Simulation summary

At the HSE06-D3(BJ) on r²SCAN+rVV10 geometries level, one N2 molecule on free-standing monolayer 1H-WS2 with two S vacancies, one in each face at the closest possible separation (chemisorbed in dissociated form) (remark: one such state, which may not be the lowest) shows a calculated gap between the highest occupied and lowest unoccupied states at Γ for a sheet supercell of 79 atoms of 2.11 eV.